Calculated properties

| formula | case | method | remark | result |
|---|---|---|---|---|
| reaction [Bi(H2O)8]³⁺ + C2H7NO ⇌ [Bi(C2H8NO)(OH)(H2O)5]³⁺ + 2 H2O in aqueous solution | ligand, in any protonation state: ethanolamine | PBE0-D3(BJ)/SMD//B3LYP-D4 with no outer waters | the same calculation in ωB97M-V/SMD missed its lab check; the method's mean absolute error on like measurements is 8.8 log units | log10 of the binding constant at 25 °C 7.8 |
| reaction of [Cu(H2O)4]⁺ with C2H3N4⁻ in water yielding dissolved [Cu(C2H4N4)(OH)] plus 3 H2O | ligand, in any protonation state: 3-amino-1,2,4-triazole | ωB97M-V/C-PCM//B3LYP-D4 with no outer waters | the same calculation in ωB97M-V/SMD missed its lab check | log10 of the binding constant at 25 °C 14.7 |
| the aqueous equilibrium [GaCl(H2O)5]²⁺ + Cl⁻ ⇌ [GaCl2(H2O)4]⁺ + H2O | - | LC-ωPBE-D3(BJ)/SMD//B3LYP-D4 with no outer waters | the same calculation in ωB97M-V/SMD missed its lab check; the method's mean absolute error on like measurements is 8.8 log units | log10 of the binding constant at 25 °C 11.9 |
| the aqueous equilibrium [ZrCl(H2O)7]³⁺ + Cl⁻ ⇌ [ZrCl2(H2O)6]²⁺ + H2O | - | LC-ωPBE-D3(BJ)/SMD//B3LYP-D4 with no outer waters | the same calculation in ωB97M-V/SMD missed its lab check; the method's mean absolute error on like measurements is 8.8 log units | log10 of the binding constant at 25 °C 9.4 |
| conversion of aqueous [Ca(H2O)9]²⁺ to [Ca(C2H4NO2)(H2O)5]⁺ with uptake of one C2H4NO2⁻ and loss of 4 H2O | ligand, in any protonation state: glycinate | ωB97M-V/C-PCM//B3LYP-D4 with no outer waters | the same calculation in ωB97M-V/SMD missed its lab check | log10 of the binding constant at 25 °C 10.6 |
| binding of C4H4O6²⁻ to [Zn(H2O)6]²⁺ yielding [Zn(C4H4O6)(H2O)5] + H2O in aqueous solution | ligand, in any protonation state: L-tartrate | PBE0-D3(BJ)/SMD//B3LYP-D4 with no outer waters | the same calculation in ωB97M-V/SMD missed its lab check; the method's mean absolute error on like measurements is 8.8 log units | log10 of the binding constant at 25 °C 8.8 |
| association of [Hg(NH3)2(H2O)2]²⁺ and NH3 yielding [Hg(NH3)3(H2O)2]²⁺ in aqueous medium | - | r2SCAN-D4/SMD//B3LYP-D4 with 12 explicit outer waters | the same calculation in ωB97M-V/SMD missed its lab check; the method's mean absolute error on like measurements is 1.9 log units | log10 of the binding constant at 25 °C 2.1 |
| aqueous equilibrium [Cu(H2O)4]⁺ + S2O3²⁻ ⇌ [Cu(S2O3)(H2O)3]⁻ + H2O | ligand, in any protonation state: thiosulfate | ωB97M-V/SMD//B3LYP-D4 with 12 explicit outer waters plus a DLPNO-CCSD(T) correction found without them | the same calculation in ωB97M-V/SMD missed its lab check; the method's mean absolute error on like measurements is 2.3 log units | log10 of the binding constant at 25 °C 12.0 |
| formation of [Zn(CHO2)(H2O)5]⁺ from [Zn(H2O)6]²⁺ and CHO2⁻ with release of H2O in aqueous solution | ligand, in any protonation state: formate | LC-ωPBE-D3(BJ)/SMD//B3LYP-D4 with no outer waters | the same calculation in ωB97M-V/SMD missed its lab check; the method's mean absolute error on like measurements is 8.8 log units | log10 of the binding constant at 25 °C 5.7 |
| the aqueous equilibrium [HfCl5(H2O)]⁻ + Cl⁻ ⇌ [HfCl6]²⁻ + H2O | - | ωB97M-V/C-PCM//B3LYP-D4 with no outer waters | the same calculation in ωB97M-V/SMD missed its lab check | log10 of the binding constant at 25 °C 3.4 |
| aqueous equilibrium [GeF3]⁻ + F⁻ ⇌ [GeF4]²⁻ | - | PBE0-D3(BJ)/SMD//B3LYP-D4 with no outer waters | the same calculation in ωB97M-V/SMD missed its lab check; the method's mean absolute error on like measurements is 8.8 log units | log10 of the binding constant at 25 °C -3.1 |
| aqueous-phase ligand exchange [Pb(H2O)6]²⁺ + C6H5O7³⁻ → [Pb(C6H5O7)(H2O)2]⁻ + 4 H2O | ligand, in any protonation state: citrate | PBE0-D3(BJ)/SMD//B3LYP-D4 with 12 explicit outer waters | the same calculation in ωB97M-V/SMD missed its lab check; the method's mean absolute error on like measurements is 2.2 log units | log10 of the binding constant at 25 °C 11.5 |
| aqueous complexation reaction [Pt(NH3)3(H2O)]2+ + NH3 = [Pt(NH3)4]2+ + H2O | - | r2SCAN-D4/SMD//B3LYP-D4 with no outer waters | the same calculation in ωB97M-V/SMD missed its lab check; the method's mean absolute error on like measurements is 8.8 log units | log10 of the binding constant at 25 °C 12.1 |
| aqueous equilibrium [In(H2O)6]³⁺ + C6H5O7³⁻ ⇌ [In(C6H5O7)(H2O)4] + 2 H2O | ligand, in any protonation state: citrate | ωB97M-V/SMD//B3LYP-D4 with 12 explicit outer waters | this method missed its lab check; the method's mean absolute error on like measurements is 1.8 log units | log10 of the binding constant at 25 °C 13.1; standard Gibbs energy of reaction at 25 °C -74.8 kJ/mol |
| uptake of dissolved CH4N2S by the aqueous [Cu(H2O)4]⁺ cation to form [Cu(CH4N2S)(H2O)3]⁺ with loss of one H2O | ligand, in any protonation state: thiourea | ωB97M-V/SMD//B3LYP-D4 with 12 explicit outer waters plus a DLPNO-CCSD(T) correction found without them | the same calculation in ωB97M-V/SMD missed its lab check; the method's mean absolute error on like measurements is 2.3 log units; a structure keeps a stray imaginary mode | log10 of the binding constant at 25 °C 8.0 |
| [Cr(H2O)6]³⁺(aq) + NH2OH(aq) ⇌ [Cr(NH2OH)(H2O)5]³⁺(aq) + H2O | ligand, in any protonation state: hydroxylamine | LC-ωPBE-D3(BJ)/SMD//B3LYP-D4 with no outer waters | the same calculation in ωB97M-V/SMD missed its lab check; the method's mean absolute error on like measurements is 8.8 log units | log10 of the binding constant at 25 °C 7.7 |
| ligand exchange reaction [Fe(H2O)6]³⁺ + C2H2N3⁻ → [Fe(C2H3N3)(OH)(H2O)4]²⁺ + H2O in water | ligand, in any protonation state: 1,2,3-triazole | PBE0-D3(BJ)/SMD//B3LYP-D4 with no outer waters | the same calculation in ωB97M-V/SMD missed its lab check; the method's mean absolute error on like measurements is 8.8 log units | log10 of the binding constant at 25 °C 23.1 |
| aqueous equilibrium [InF2(H2O)4]⁺ + F⁻ ⇌ [InF3(H2O)4] | - | ωB97M-V/C-PCM//B3LYP-D4 with no outer waters | the same calculation in ωB97M-V/SMD missed its lab check; a structure keeps a stray imaginary mode | log10 of the binding constant at 25 °C 17.2 |
| the aqueous equilibrium [Hg(H2O)6]²⁺ + C3H4N2 ⇌ [Hg(C3H4N2)(H2O)5]²⁺ + H2O | ligand, in any protonation state: imidazole | LC-ωPBE-D3(BJ)/SMD//B3LYP-D4 with no outer waters | the same calculation in ωB97M-V/SMD missed its lab check; the method's mean absolute error on like measurements is 8.8 log units | log10 of the binding constant at 25 °C 9.4 |
| the aqueous equilibrium [Al(H2O)6]³⁺ + H3SiO4⁻ ⇌ [Al(H3SiO4)(H2O)5]²⁺ + H2O | ligand, in any protonation state: silicate | ωB97M-V/C-PCM//B3LYP-D4 with no outer waters | the same calculation in ωB97M-V/SMD missed its lab check | log10 of the binding constant at 25 °C 30.3 |
| ligand exchange reaction [Au(H2O)4]³⁺ + NO3⁻ → [Au(NO3)(H2O)3]²⁺ + H2O in water | ligand, in any protonation state: nitrate | ωB97M-V/SMD//B3LYP-D4 with 12 explicit outer waters plus a DLPNO-CCSD(T) correction found without them | the same calculation in ωB97M-V/SMD missed its lab check; the method's mean absolute error on like measurements is 2.3 log units | log10 of the binding constant at 25 °C 4.7 |
| the aqueous equilibrium [In(H2O)6]³⁺ + N2H4 ⇌ [In(N2H5)(OH)(H2O)4]³⁺ + H2O | ligand, in any protonation state: hydrazine | LC-ωPBE-D3(BJ)/SMD//B3LYP-D4 with no outer waters | the same calculation in ωB97M-V/SMD missed its lab check; the method's mean absolute error on like measurements is 8.8 log units | log10 of the binding constant at 25 °C 6.1 |
| [In(H2O)6]³⁺(aq) + C2H2O2S²⁻(aq) ⇌ [In(C2H2O2S)(H2O)4]⁺(aq) + 2 H2O | ligand, in any protonation state: thioglycolate | r2SCAN-D4/SMD//B3LYP-D4 with no outer waters | the same calculation in ωB97M-V/SMD missed its lab check; the method's mean absolute error on like measurements is 8.8 log units | log10 of the binding constant at 25 °C 37.7 |
| conversion of aqueous [Pb(H2O)6]²⁺ to [Pb(C5H7O2)(H2O)3]⁺ with uptake of one C5H7O2⁻ and loss of 3 H2O | ligand, in any protonation state: acetylacetonate | PBE0-D3(BJ)/SMD//B3LYP-D4 with no outer waters | the same calculation in ωB97M-V/SMD missed its lab check; the method's mean absolute error on like measurements is 8.8 log units | log10 of the binding constant at 25 °C 14.1 |